Relaxed structures from a DFT study of Zn on Si's site near the interface of amorphous SiO2 on amorphous InGaZnO4

They can include metastable forms and reference structures, such as a clean host or a free molecule. Learned potentials proposed many of the starting structures, and made any amorphous part.

A periodic cell (Ga20In20O150Si34Zn21), relaxed in HSE06:
245
Lattice="11 0 0 0 11 0 0 0 26.3236" pbc="T T T"
O 10.027 0.55 0.027
O 7.791 9.989 0.113
Zn 9.052 2.063 0.407
O 1.545 7.681 0.517
Zn 0.372 6.041 0.639
Ga 6.426 0.11 0.761
O 7.066 1.791 0.787
O 6.899 4.824 0.766
O 2.527 2.732 0.861
O 2.481 10.676 0.909
O 9.483 6.265 1.111
O 6.593 7.837 1.096
In 5.319 6.261 1.164
O 10.077 9.187 1.192
In 8.55 7.876 1.829
O 9.116 3.308 1.927
Ga 0.902 8.792 1.999
O 0.917 4.889 2.233
In 2.011 1.155 2.253
Zn 2.716 4.112 2.315
O 5.974 10.722 2.483
O 4.212 5.434 2.674
Zn 7.668 2.399 2.768
Ga 10.598 3.683 2.85
Zn 4.506 9.471 2.769
O 2.684 8.558 2.902
O 0.757 10.387 3.082
O 0.396 2.082 3.225
O 5.857 2.876 3.175
O 10.964 7.601 3.162
O 3.49 0.037 3.526
O 3.029 2.658 3.58
O 8.08 8.628 3.677
Ga 5.466 4.525 3.835
Zn 7.38 10.393 3.846
O 6.879 5.673 3.924
Zn 3.55 7.102 3.91
O 8.444 1.015 4.034
Zn 0.643 5.983 4.012
In 5.03 1.27 4.133
Ga 2.148 9.974 4.235
O 5.063 8.268 4.333
In 10.513 0.722 4.548
O 10.248 4.544 4.499
In 9.84 8.213 4.798
O 2.324 6.107 4.942
Zn 6.766 7.436 4.896
Ga 2.476 2.218 5.28
In 8.295 4.926 5.335
O 6.186 10.962 5.317
O 1.596 0.605 5.443
O 4.654 4.608 5.485
O 10.349 9.958 5.635
O 7.11 3.253 5.686
O 2.479 9.048 5.746
O 8.512 6.941 5.798
O 4.162 1.879 5.979
Zn 5.044 9.38 6.024
O 0.099 7.061 6.102
In 7.825 1.342 6.287
O 9.978 1.902 6.255
O 1.761 3.584 6.332
Ga 3.05 5.005 6.325
Zn 10.762 3.685 6.356
Ga 1.769 7.586 6.601
Ga 5.555 3.594 6.809
O 6.201 8.02 6.99
O 9.348 4.824 7.275
In 1.934 10.528 7.303
O 2.887 6.421 7.463
Ga 9.909 6.651 7.5
Zn 9.942 9.936 7.534
O 8.076 10.632 7.487
O 6.041 1.884 7.648
O 4.175 10.179 7.58
Ga 4.438 0.997 7.729
O 6.482 4.981 7.762
O 3.895 3.935 7.922
Ga 7.475 8.947 7.92
O 2.667 1.286 8.232
O 9.168 8.203 8.194
O 1.512 8.662 8.236
Zn 10.259 1.692 8.333
O 0.221 0.026 8.439
O 8.415 2.293 8.44
Zn 5.685 6.69 8.441
Ga 2.302 3.05 8.481
Ga 7.885 4.08 8.62
O 0.47 3.278 8.757
O 0.286 6.2 8.771
Ga 6.771 1.519 9.388
In 2.241 6.979 9.433
O 4.304 7.654 9.503
O 6.809 9.143 9.636
O 4.973 0.719 9.705
Ga 10.718 4.72 9.662
Zn 4.771 4.099 9.838
In 4.706 9.626 9.764
O 8.894 4.922 9.934
O 6.564 3.33 9.955
Zn 0.846 9.643 10.003
O 3.061 3.03 10.259
O 6.282 6.186 10.475
O 3.454 5.572 10.579
O 2.795 10.128 10.747
O 7.624 0.746 10.809
In 8.298 9.742 10.938
O 10.265 10.36 10.887
In 3.095 1.127 11.004
O 1.351 7.995 11.115
O 0.492 4.984 11.319
Ga 7.906 5.843 11.257
Ga 4.751 6.733 11.337
O 9.74 2.498 11.467
Zn 2.318 4.288 11.526
O 8.981 7.256 11.708
In 7.717 2.635 11.83
Ga 10.559 0.896 11.9
O 1.253 1.593 12.014
O 4.728 8.505 12.037
O 5.701 2.48 12.357
In 0.111 6.901 12.379
Zn 10.552 3.831 12.629
O 7.59 4.61 12.588
In 2.675 8.914 12.726
O 7.572 9.502 12.857
O 3.587 1.108 13.061
O 4.552 5.692 13.059
O 2.436 4.151 13.449
O 2.188 6.846 13.39
O 9.914 0.034 13.467
Si 5.094 1.513 13.537
Zn 8.512 7.907 13.543
Ga 5.746 9.181 13.514
O 5.91 0.116 13.679
O 10.27 5.48 13.686
O 10.406 8.382 13.739
O 1.368 10.137 13.751
Zn 7.888 0.181 13.917
In 5.934 4.191 13.875
Si 3.107 5.598 13.883
In 1.904 2.042 14.02
O 8.222 2.093 14.042
O 10.857 2.679 14.161
Si 10.847 9.873 14.175
O 6.639 7.707 14.341
O 4.073 9.188 14.484
O 5.084 2.516 14.771
Si 9.47 2.549 14.995
Si 9.771 5.447 15.221
O 8.654 6.634 15.398
O 6.373 5.258 15.495
O 3.432 5.57 15.461
O 9.104 4.023 15.566
Si 7.003 6.691 15.569
O 10.438 10.034 15.751
O 2.084 1.942 15.994
Si 4.055 9.62 16.058
O 9.74 1.557 16.238
O 0.026 5.695 16.187
O 5.41 10.474 16.276
O 7.931 10.765 16.341
O 2.77 10.464 16.503
Si 9.532 0.014 16.651
O 4.428 3.645 17.028
Si 3.607 5.006 16.971
O 6.626 7.367 16.974
O 4.177 8.346 17.021
Si 6.553 0.095 17.199
Si 2.471 0.932 17.156
O 6.31 1.677 17.4
O 2.113 4.8 17.574
Si 0.64 5.453 17.647
Si 5.23 7.404 17.795
Si 4.975 2.45 17.938
O 4.447 6.012 17.918
O 3.784 1.361 18.023
O 1.278 0.798 18.239
O 9.866 10.781 18.201
O 0.756 6.924 18.306
O 10.656 4.523 18.533
O 6.636 10.373 18.635
Si 10.929 0.645 19.082
O 5.722 7.95 19.232
O 10.191 2.051 19.361
O 5.388 3.064 19.38
O 2.772 8.14 19.561
Si 1.39 7.314 19.721
Si 10.444 3.567 19.814
Si 6.043 9.435 19.799
O 4.587 9.94 20.325
O 0.368 8.272 20.52
O 0.238 10.911 20.479
O 1.703 5.974 20.553
O 3.229 3.764 20.675
Si 4.833 3.778 20.702
O 9.232 4.111 20.75
O 0.747 3.549 20.752
O 5.237 5.348 20.823
Si 3.495 8.867 20.823
O 7.033 9.356 21.055
Si 1.923 4.521 21.198
Si 0.738 9.636 21.319
O 2.332 9.663 21.614
O 4.152 7.694 21.736
O 5.339 3.001 22.007
Si 5.082 6.41 22.026
O 6.383 0.597 22.073
Si 8.959 3.873 22.327
O 6.566 6.899 22.37
O 7.881 2.719 22.515
Si 6.98 10.159 22.478
O 0.013 9.588 22.743
Si 6.414 2.057 22.755
O 1.994 4.758 22.801
O 9.035 7.799 22.877
O 8.522 10.378 22.957
O 10.355 3.547 23.088
O 8.439 5.23 23.07
Si 7.885 6.735 23.239
O 4.447 5.643 23.326
Si 9.587 9.248 23.369
O 6.188 9.368 23.628
Si 3.013 5.233 23.951
O 6.078 1.859 24.287
Si 10.626 3.714 24.671
O 2.429 6.564 24.696
O 7.522 6.856 24.837
O 3.168 3.946 24.962
O 9.786 9.211 24.965
O 3.038 1.167 25.148
O 0.837 2.728 25.111
O 2.821 9.328 25.079
O 9.141 3.379 25.331
O 10.825 5.215 25.255
In 6.203 8.592 25.466
Si 2.392 2.624 25.564
Si 2.736 7.812 25.696
Zn 6.089 2.831 25.785
In 8.593 5.332 25.884
Si 3.315 10.701 25.861
O 4.949 10.466 26.128
O 5.712 4.615 26.197
O 4.274 7.55 26.217
Si 9.467 10.087 26.284

A periodic cell (Ga20In20O150Si34Zn21), relaxed in HSE06:
245
Lattice="11 0 0 0 11 0 0 0 26.3236" pbc="T T T"
O 7.638 9.798 0.137
In 8.512 4.736 0.534
O 1.423 7.806 0.454
O 6.511 4.608 0.554
O 6.976 1.736 0.682
Ga 6.35 0.062 0.832
In 5.129 6.038 0.845
Zn 0.291 6.12 0.759
O 2.242 10.782 0.791
O 2.39 2.728 0.864
O 9.361 6.481 0.979
O 9.932 9.377 1.211
O 6.169 7.828 1.254
In 8.227 8.003 1.626
Ga 0.672 8.88 1.843
O 8.964 3.63 2.209
In 2.027 1.127 2.346
Zn 2.686 4.131 2.314
O 0.872 4.878 2.265
Zn 7.728 2.218 2.627
O 4.27 5.312 2.608
Zn 5.042 8.966 2.621
O 6.117 10.603 2.561
O 3.155 8.367 2.709
Ga 10.631 3.615 2.913
O 0.216 1.911 3.009
O 5.881 2.706 3.144
O 0.122 7.552 3.057
O 0.936 10.219 3.094
O 3.54 0.064 3.431
O 2.862 2.708 3.591
O 8.11 8.532 3.588
Ga 5.55 4.388 3.762
O 6.959 5.536 3.907
Zn 3.766 6.911 3.863
Ga 2.51 9.635 3.904
Zn 7.583 10.327 3.942
O 8.512 1.004 3.979
Zn 0.741 5.943 4.05
In 5.15 1.078 4.153
O 5.218 8.123 4.462
In 10.579 0.697 4.587
O 10.416 4.451 4.589
In 9.915 8.14 4.642
O 2.437 6.099 4.941
Zn 6.882 7.283 4.941
Ga 2.55 2.209 5.315
In 8.411 4.796 5.267
O 4.717 4.519 5.427
O 6.337 10.862 5.38
O 1.535 0.713 5.48
O 10.093 9.931 5.529
O 2.527 9.06 5.617
O 7.176 3.187 5.689
O 8.646 6.838 5.707
O 4.231 1.778 5.937
O 0.196 7.073 6.013
Zn 5.165 9.289 6.08
In 7.877 1.292 6.329
O 9.983 1.87 6.279
Ga 3.163 4.99 6.334
O 1.861 3.583 6.411
Zn 10.848 3.623 6.469
Ga 1.893 7.574 6.507
Ga 5.643 3.578 6.795
O 6.323 7.968 7.061
In 1.999 10.527 7.183
O 9.396 4.794 7.273
O 3.012 6.439 7.432
Ga 9.977 6.626 7.396
Zn 9.993 9.886 7.464
O 4.235 10.145 7.564
O 8.134 10.65 7.637
Ga 4.493 0.965 7.727
O 6.09 1.862 7.651
O 6.537 4.967 7.753
O 3.986 3.908 7.907
Ga 7.557 8.935 7.989
O 9.248 8.16 8.142
O 1.592 8.657 8.13
O 2.721 1.259 8.216
Zn 10.285 1.625 8.357
Ga 2.345 3.033 8.429
O 0.277 10.971 8.373
O 8.465 2.289 8.485
Zn 5.741 6.676 8.472
Ga 7.941 4.082 8.613
O 0.492 3.248 8.742
O 0.36 6.162 8.685
Ga 6.829 1.51 9.393
In 2.273 6.995 9.378
O 4.333 7.667 9.521
Ga 10.751 4.725 9.623
O 5.017 0.709 9.709
O 6.859 9.112 9.693
Zn 4.804 4.099 9.82
In 4.748 9.63 9.777
O 8.928 4.95 9.929
Zn 0.886 9.673 9.933
O 6.599 3.328 9.955
O 3.077 3.038 10.228
O 6.289 6.178 10.474
O 3.47 5.58 10.558
O 2.817 10.146 10.752
O 10.304 10.406 10.847
O 7.641 0.762 10.86
In 3.116 1.147 10.995
In 8.344 9.767 10.961
O 1.354 8.018 11.06
Ga 7.928 5.869 11.241
O 0.503 5.013 11.293
Ga 4.753 6.749 11.327
O 9.755 2.538 11.464
Zn 2.328 4.3 11.494
O 8.985 7.293 11.703
In 7.727 2.686 11.815
Ga 10.578 0.935 11.874
O 1.271 1.627 12.008
O 4.733 8.52 12.055
In 0.116 6.935 12.341
O 5.712 2.529 12.374
Zn 10.572 3.871 12.618
O 7.608 4.656 12.592
In 2.67 8.948 12.703
O 7.571 9.521 12.866
O 3.593 1.156 13.064
O 4.555 5.718 13.059
O 9.917 0.064 13.429
O 2.43 4.181 13.428
O 2.19 6.878 13.372
Si 5.098 1.559 13.547
Zn 8.508 7.926 13.55
Ga 5.737 9.218 13.527
O 5.908 0.154 13.678
O 10.282 5.523 13.68
O 10.407 8.41 13.715
Zn 7.887 0.229 13.837
O 1.365 10.161 13.758
In 5.949 4.231 13.878
Si 3.104 5.625 13.867
In 1.908 2.077 14.021
O 8.221 2.127 14.027
O 10.86 2.716 14.159
Si 10.835 9.903 14.155
O 6.633 7.766 14.386
O 4.053 9.252 14.495
O 5.086 2.559 14.786
Si 9.466 2.583 14.979
Si 9.767 5.479 15.208
O 8.65 6.666 15.403
O 9.092 4.057 15.546
O 6.359 5.305 15.506
O 3.42 5.584 15.452
Si 6.998 6.734 15.595
O 10.381 10.064 15.722
O 2.061 1.978 16.007
Si 4.025 9.688 16.066
O 9.718 1.59 16.227
O 0.015 5.707 16.194
O 5.356 10.577 16.289
O 7.884 10.811 16.378
Si 9.489 0.049 16.633
O 2.732 10.507 16.551
Si 3.603 5.045 16.968
O 6.625 7.392 17.017
O 4.184 8.415 17.028
O 4.447 3.701 17.084
Si 6.512 0.155 17.223
Si 2.43 0.983 17.187
O 6.287 1.733 17.468
O 2.113 4.812 17.573
Si 0.624 5.425 17.646
Si 5.214 7.458 17.808
O 4.409 6.078 17.917
Si 4.946 2.494 17.998
O 3.736 1.425 18.066
O 9.831 10.81 18.179
O 1.229 0.871 18.279
O 0.699 6.87 18.367
O 10.665 4.449 18.509
O 6.552 10.424 18.662
Si 10.868 0.655 19.096
O 5.659 8.006 19.265
O 10.109 2.043 19.453
O 5.348 3.076 19.469
O 2.675 8.175 19.576
Si 10.43 3.569 19.836
Si 1.355 7.26 19.766
Si 5.935 9.503 19.823
O 4.465 10.001 20.332
O 0.132 10.83 20.452
O 1.782 5.915 20.566
O 0.309 8.157 20.608
O 0.761 3.494 20.742
Si 4.851 3.813 20.797
O 9.311 4.27 20.788
O 5.117 5.415 20.822
Si 3.376 8.927 20.835
O 3.256 3.655 20.913
O 6.894 9.48 21.11
Si 1.915 4.46 21.236
Si 0.605 9.579 21.337
O 2.197 9.677 21.65
O 4.036 7.758 21.745
Si 4.981 6.489 22.016
O 5.541 3.186 22.119
O 6.339 0.716 22.259
O 8.129 2.64 22.393
Si 8.982 4.01 22.356
O 6.441 6.979 22.399
Si 6.798 10.198 22.567
O 10.81 9.549 22.725
Si 6.623 2.199 22.782
O 1.879 4.72 22.851
O 8.899 7.665 22.963
O 8.138 5.17 23.097
O 10.347 3.829 23.196
O 8.32 10.25 23.161
O 4.306 5.715 23.314
Si 7.673 6.691 23.393
Si 9.441 9.113 23.42
O 5.837 9.517 23.639
Si 2.845 5.422 23.89
O 6.601 2.217 24.406
O 2.217 6.745 24.538
Si 10.703 3.79 24.776
O 0.863 2.617 24.915
O 7.172 6.942 24.912
O 3.088 4.06 25.022
O 9.724 9.029 25.008
O 2.766 9.414 25.028
O 3.149 1.237 25.14
Zn 8.278 1.739 25.371
In 5.936 8.564 25.406
O 9.279 3.403 25.496
O 0.244 5.091 25.484
Si 2.288 2.541 25.611
Si 2.589 7.906 25.623
O 9.602 0.558 25.903
Zn 5.847 3.071 25.937
O 4.249 4.285 25.852
Si 3.243 10.742 25.878
O 4.111 7.475 26.048
Si 9.303 10.051 26.178
O 4.842 10.448 26.234

A periodic cell (Ga20In20O150Si34Zn21, charge -1, net moment 1 μB), relaxed in HSE06:
245
Lattice="11 0 0 0 11 0 0 0 26.3236" pbc="T T T"
O 7.819 9.616 0.104
O 6.47 4.635 0.327
In 8.554 4.763 0.37
O 1.494 7.679 0.513
O 7.178 1.595 0.737
Zn 0.205 6.192 0.822
O 2.159 2.72 0.86
In 5.277 6.117 0.925
O 2.069 10.577 0.858
Ga 5.747 0.511 1
O 4.633 2.079 0.995
O 9.276 6.452 1.188
O 10.122 9.366 1.162
O 6.16 7.916 1.347
In 8.275 8.129 1.598
Ga 0.877 8.977 1.811
O 8.974 3.652 2.101
In 1.98 1.15 2.312
Zn 2.664 4.105 2.256
O 0.878 4.917 2.274
Zn 7.827 2.183 2.563
O 4.261 5.316 2.571
Zn 4.976 9.028 2.611
O 6.008 10.686 2.587
O 3.063 8.461 2.747
Ga 10.605 3.671 2.872
O 0.218 1.982 3.072
O 0.22 7.644 3.078
O 5.959 2.723 3.163
O 0.889 10.301 3.187
O 3.49 0.123 3.432
O 2.887 2.739 3.591
O 8.119 8.619 3.583
Ga 5.526 4.398 3.752
Zn 3.718 6.957 3.822
O 6.918 5.569 3.877
Zn 7.525 10.392 3.891
O 8.516 1.028 4.022
Zn 0.749 5.993 4.01
Ga 2.457 9.728 3.988
In 5.11 1.131 4.161
O 5.186 8.151 4.437
In 10.595 0.698 4.589
O 10.384 4.506 4.562
In 9.941 8.197 4.601
Zn 6.893 7.351 4.836
O 2.433 6.139 4.95
In 8.39 4.86 5.23
Ga 2.53 2.242 5.302
O 4.707 4.532 5.424
O 6.309 10.899 5.379
O 1.545 0.734 5.525
O 10.113 9.95 5.573
O 7.187 3.241 5.712
O 8.635 6.897 5.665
O 2.553 9.091 5.672
O 4.207 1.813 5.954
O 0.186 7.118 6.027
Zn 5.148 9.312 6.065
In 7.881 1.319 6.29
O 9.995 1.9 6.282
Ga 3.153 5.015 6.324
O 1.845 3.613 6.411
Zn 10.824 3.669 6.407
Ga 1.884 7.595 6.519
Ga 5.641 3.609 6.796
O 6.298 8.003 7.058
In 1.994 10.556 7.225
O 9.384 4.84 7.261
O 2.995 6.453 7.443
Ga 9.963 6.669 7.386
Zn 9.979 9.92 7.49
O 6.091 1.89 7.642
O 4.239 10.174 7.576
O 8.111 10.694 7.649
Ga 4.494 0.997 7.726
O 6.518 4.995 7.776
O 3.978 3.933 7.91
Ga 7.537 8.97 7.967
O 9.223 8.189 8.152
O 1.593 8.681 8.166
O 2.727 1.282 8.26
Zn 10.298 1.67 8.331
O 0.268 0.001 8.401
Ga 2.342 3.061 8.431
O 8.474 2.321 8.482
Zn 5.734 6.709 8.467
Ga 7.945 4.108 8.594
O 0.342 6.205 8.701
O 0.499 3.278 8.761
Ga 6.854 1.516 9.367
In 2.268 7.008 9.388
O 4.33 7.682 9.533
Ga 10.747 4.754 9.621
O 5.032 0.728 9.708
O 6.847 9.117 9.683
Zn 4.814 4.114 9.812
In 4.743 9.65 9.751
O 8.924 4.957 9.932
Zn 0.888 9.675 9.944
O 6.604 3.334 9.953
O 3.086 3.061 10.236
O 6.283 6.186 10.487
O 3.462 5.599 10.567
O 7.655 0.763 10.845
O 2.825 10.152 10.754
In 8.337 9.757 10.943
O 10.302 10.383 10.864
In 3.123 1.158 10.97
O 1.361 8.023 11.089
Ga 7.923 5.872 11.243
O 0.496 5.021 11.301
Ga 4.748 6.759 11.334
O 9.757 2.534 11.471
Zn 2.325 4.313 11.495
O 8.983 7.294 11.708
In 7.726 2.694 11.792
Ga 10.575 0.927 11.866
O 1.271 1.613 11.999
O 4.725 8.513 12.083
O 5.722 2.518 12.376
In 0.117 6.932 12.356
Zn 10.571 3.868 12.622
O 7.606 4.655 12.592
In 2.671 8.948 12.713
O 7.56 9.518 12.852
O 3.597 1.151 13.048
O 4.55 5.71 13.068
O 9.92 0.062 13.432
O 2.421 4.176 13.428
O 2.188 6.871 13.399
Si 5.098 1.553 13.547
Zn 8.505 7.931 13.55
Ga 5.734 9.214 13.545
O 5.904 0.148 13.697
O 10.268 5.517 13.685
O 10.401 8.406 13.725
Zn 7.886 0.231 13.792
O 1.364 10.155 13.773
In 5.95 4.224 13.876
Si 3.101 5.613 13.88
In 1.909 2.066 14.004
O 8.218 2.119 14.014
O 10.86 2.707 14.164
Si 10.832 9.9 14.162
O 6.652 7.772 14.403
O 4.056 9.244 14.522
O 5.079 2.557 14.782
Si 9.459 2.567 14.974
Si 9.761 5.46 15.216
O 8.656 6.653 15.433
O 9.076 4.039 15.541
O 6.36 5.302 15.501
O 3.422 5.551 15.465
Si 7.003 6.728 15.61
O 10.371 10.054 15.727
O 2.11 1.977 15.983
Si 4.026 9.676 16.094
O 9.699 1.571 16.221
O 0.021 5.655 16.191
O 5.36 10.557 16.326
O 7.88 10.774 16.436
Si 9.483 0.033 16.648
O 2.733 10.502 16.569
Si 3.604 5.011 16.982
O 6.611 7.375 17.03
O 4.475 3.683 17.104
O 4.174 8.4 17.054
Si 2.444 0.992 17.181
Si 6.511 0.123 17.276
O 6.296 1.705 17.505
O 2.111 4.753 17.573
Si 0.633 5.398 17.648
Si 5.203 7.436 17.831
O 4.394 6.057 17.929
Si 4.96 2.478 18.033
O 3.742 1.416 18.079
O 1.22 0.924 18.242
O 9.855 10.802 18.188
O 0.753 6.865 18.31
O 10.651 4.473 18.54
O 6.526 10.394 18.717
Si 10.88 0.684 19.085
O 5.665 7.965 19.288
O 10.086 2.053 19.428
O 5.36 3.057 19.501
O 2.708 8.116 19.603
Si 1.352 7.246 19.74
Si 10.393 3.573 19.857
Si 5.94 9.45 19.881
O 4.475 9.92 20.42
O 0.199 10.876 20.433
O 0.289 8.194 20.499
O 1.685 5.898 20.565
O 0.713 3.48 20.77
O 3.213 3.669 20.818
Si 4.816 3.772 20.83
O 9.236 4.239 20.786
O 5.142 5.36 20.913
Si 3.374 8.844 20.896
Si 1.881 4.45 21.244
O 6.912 9.417 21.156
Si 0.602 9.579 21.287
O 2.181 9.618 21.662
O 3.973 7.655 21.818
Si 4.953 6.415 22.127
O 5.417 3.071 22.157
O 6.365 0.657 22.252
O 8.029 2.647 22.425
Si 8.897 4.004 22.363
O 6.383 7 22.487
O 10.758 9.541 22.632
Si 6.794 10.144 22.616
Si 6.547 2.137 22.831
O 1.909 4.673 22.841
O 8.889 7.611 22.929
O 8.044 5.157 23.101
O 10.28 3.872 23.178
O 8.301 10.162 23.248
O 4.334 5.595 23.405
Si 7.647 6.689 23.433
Si 9.462 9.039 23.412
O 5.801 9.516 23.692
Si 2.895 5.164 24.001
O 6.491 2.083 24.45
O 2.228 6.487 24.675
Si 10.527 3.735 24.777
O 0.757 2.679 24.924
O 3.106 3.89 25.037
O 7.222 6.97 24.966
O 9.895 8.894 24.954
O 2.685 9.256 25.049
O 2.894 1.107 25.213
Zn 8.248 1.509 25.377
O 9.078 3.251 25.372
In 6.05 8.673 25.508
Si 2.221 2.577 25.575
O 10.746 5.068 25.633
Si 2.623 7.728 25.647
O 9.711 0.43 25.723
Si 3.056 10.613 25.898
Zn 5.879 2.96 26.03
O 4.177 7.4 26.049
Si 9.433 9.939 26.109
O 4.673 10.393 26.295

A periodic cell (Ga20In20O150Si34Zn21, charge -1, net moment 1 μB), relaxed in HSE06:
245
Lattice="11 0 0 0 11 0 0 0 26.3236" pbc="T T T"
O 4.391 10.219 0.101
Si 9.692 10.143 0.162
Zn 9.002 2.151 0.381
O 10.226 0.643 0.459
O 1.645 7.401 0.542
O 1.963 2.396 0.637
O 4.242 3.982 0.645
O 6.794 4.629 0.636
Zn 0.318 5.919 0.601
O 8.095 10.027 0.59
O 1.847 10.296 0.686
O 7.158 1.768 0.781
In 5.303 6.017 0.948
O 6.459 7.777 0.982
O 9.456 6.287 1.051
O 10.364 9.043 1.124
In 8.466 7.964 1.52
In 0.976 0.881 1.678
Ga 7.467 0.35 1.823
O 9.174 3.488 1.811
Zn 2.693 3.784 1.939
Ga 1.1 8.699 1.944
O 0.965 4.778 2.137
Zn 4.29 10.03 2.096
Zn 7.365 3.772 2.386
O 4.29 5.723 2.704
O 6.042 10.64 2.703
O 2.876 8.785 2.8
Ga 10.604 3.701 2.864
O 5.791 2.87 3.103
O 0.714 10.331 3.13
O 0.381 2.085 3.242
O 0.263 7.524 3.172
O 8.622 0.483 3.272
O 3.482 0.397 3.356
O 8.144 8.377 3.485
O 3.158 3.389 3.76
Ga 4.984 4.377 3.809
O 6.896 5.244 3.761
Zn 0.964 5.867 3.838
Zn 3.722 7.294 3.806
In 5.317 1.142 4.112
Ga 2.3 10.204 4.124
Zn 7.542 10.056 4.186
In 10.437 0.607 4.471
O 10.328 4.53 4.509
Zn 6.834 7.131 4.509
In 9.898 7.999 4.644
O 5.251 8.16 4.573
O 2.443 6.277 4.973
Ga 2.58 2.251 5.072
In 8.299 4.783 5.346
O 1.611 0.684 5.373
O 6.493 0.007 5.476
O 9.816 9.886 5.475
O 4.774 4.732 5.598
O 8.465 6.805 5.639
O 2.424 9.15 5.636
O 7.146 3.12 5.788
O 4.249 1.821 5.857
O 9.895 1.834 6.13
O 0.114 7.143 6.151
Zn 5.159 9.128 6.182
O 1.842 3.548 6.343
Zn 10.823 3.601 6.293
Ga 3.098 5.023 6.303
Ga 1.865 7.583 6.464
In 7.838 1.286 6.587
Ga 5.616 3.606 6.843
In 1.991 10.522 7.229
O 9.421 4.764 7.281
O 6.278 7.978 7.293
Zn 9.95 9.819 7.412
O 2.916 6.424 7.46
Ga 10.006 6.578 7.524
Ga 4.473 0.963 7.581
O 4.269 10.145 7.567
O 6.026 1.871 7.783
O 6.553 4.927 7.84
O 8.143 10.615 7.835
O 3.957 3.897 7.933
Ga 7.556 8.897 8.138
O 2.748 1.237 8.197
O 9.243 8.112 8.213
O 1.613 8.666 8.205
Zn 10.299 1.622 8.348
O 0.227 10.962 8.274
Ga 2.347 3.007 8.409
O 8.477 2.26 8.515
Zn 5.769 6.628 8.56
Ga 7.949 4.04 8.668
O 0.506 3.188 8.762
O 0.354 6.117 8.795
In 2.28 6.962 9.402
Ga 6.716 1.479 9.54
O 4.322 7.641 9.59
Ga 10.776 4.638 9.682
O 5.001 0.658 9.847
Zn 4.793 4.068 9.832
O 6.867 9.101 9.846
In 4.754 9.601 9.801
Zn 0.904 9.616 9.928
O 6.606 3.312 10.024
O 8.949 4.896 9.978
O 3.075 3 10.235
O 6.319 6.176 10.528
O 3.51 5.54 10.596
O 2.806 10.122 10.783
O 10.357 10.425 10.823
O 7.672 0.784 10.946
In 3.161 1.117 11.024
In 8.395 9.799 11.002
O 1.377 7.983 11.089
O 0.554 4.958 11.332
Ga 7.957 5.858 11.279
Ga 4.772 6.737 11.366
O 9.806 2.532 11.483
Zn 2.381 4.258 11.533
O 9.028 7.269 11.721
Ga 10.639 0.93 11.88
In 7.784 2.711 11.868
O 1.321 1.631 12.043
O 4.75 8.506 12.11
In 0.145 6.896 12.344
O 5.763 2.526 12.425
O 7.629 4.663 12.646
Zn 10.641 3.83 12.661
In 2.695 8.932 12.723
O 7.621 9.509 12.907
O 3.643 1.14 13.094
O 4.593 5.718 13.098
O 9.963 0.043 13.411
O 2.217 6.873 13.389
O 2.482 4.185 13.479
Si 5.147 1.544 13.584
Zn 8.549 7.903 13.564
Ga 5.779 9.2 13.563
O 5.956 0.141 13.712
O 10.28 5.489 13.665
O 10.45 8.387 13.707
Zn 7.933 0.234 13.816
O 1.404 10.145 13.79
In 5.968 4.228 13.928
Si 3.141 5.64 13.904
In 1.969 2.072 14.043
O 8.281 2.117 14.072
O 10.917 2.684 14.201
Si 10.867 9.88 14.154
O 6.679 7.739 14.405
O 4.123 9.226 14.562
O 5.129 2.539 14.827
Si 9.528 2.558 15.031
Si 9.815 5.467 15.206
O 8.698 6.647 15.422
O 3.469 5.674 15.486
O 9.177 4.039 15.598
O 6.409 5.297 15.557
Si 7.049 6.728 15.629
O 10.372 10.02 15.707
O 2.15 2.013 16.015
O 0.11 5.757 16.11
Si 4.111 9.696 16.12
O 9.775 1.539 16.256
O 5.432 10.599 16.338
O 7.934 10.784 16.532
O 2.811 10.529 16.555
Si 9.544 10.999 16.68
O 4.428 3.745 17.035
Si 3.655 5.135 17.004
O 6.708 7.418 17.045
O 4.271 8.46 17.135
Si 2.535 1.012 17.182
Si 6.55 0.197 17.309
O 6.357 1.796 17.451
O 2.159 4.992 17.615
Si 0.642 5.525 17.602
Si 5.325 7.498 17.884
Si 5.01 2.571 17.952
O 4.532 6.105 17.962
O 3.841 1.457 18.052
O 10.005 10.714 18.189
O 1.343 0.906 18.262
O 0.583 6.972 18.322
O 10.674 4.491 18.372
O 6.5 10.537 18.785
Si 10.974 0.69 19.049
O 10.119 2.044 19.221
O 5.802 8.056 19.331
O 5.402 3.229 19.38
O 2.612 8.052 19.646
Si 10.408 3.557 19.658
Si 1.151 7.361 19.765
Si 5.913 9.567 19.931
O 3.184 4.197 20.384
O 4.381 9.907 20.352
O 0.29 0.055 20.487
O 9.168 4.131 20.512
O 0.169 8.423 20.478
O 0.733 3.487 20.575
Si 4.756 3.957 20.653
O 1.27 6.038 20.676
O 5.373 5.437 20.942
Si 3.342 8.8 20.889
Si 1.792 4.569 21.077
Si 0.622 9.731 21.324
O 6.783 9.671 21.275
O 2.192 9.597 21.696
O 4.013 7.645 21.808
O 4.941 3.045 21.953
Si 8.783 4.075 22.082
Si 5.018 6.429 22.169
O 7.547 3.088 22.305
O 6.134 0.878 22.544
O 8.452 5.556 22.613
O 1.935 4.544 22.682
O 6.368 7.097 22.688
O 10.836 9.788 22.704
Si 6.804 10.442 22.721
Si 6.147 2.461 22.88
O 10.127 3.643 22.885
O 8.832 8.097 23.029
O 8.379 10.677 23.067
O 4.328 5.517 23.344
Si 7.834 6.858 23.311
Si 9.443 9.532 23.427
Si 2.903 4.974 23.883
O 6.112 9.602 23.899
O 5.896 2.8 24.387
Si 10.464 3.61 24.461
O 0.619 2.485 24.688
O 2.251 6.251 24.655
O 2.971 3.636 24.842
O 7.645 6.683 24.897
O 2.614 9.003 24.916
O 2.696 0.829 25.014
O 9.818 9.626 24.987
O 9.018 3.226 25.145
O 10.755 5.006 25.231
Si 2.095 2.333 25.336
Si 2.664 7.503 25.592
In 5.817 8.8 25.665
Si 2.891 10.382 25.771
In 8.55 5.155 25.948
O 4.242 7.287 25.962
Zn 5.899 2.947 26.207
